DFT results

3R-AgNiO2 (space group R-3m), -2.4% uniaxial strain along [11-20] by DFT (PBE) -> net moment 0.23 μB/atom
trigonal LiCrS2 (space group P-3m1) by rev-vdW-DF2 -> net moment 0.75 μB/atom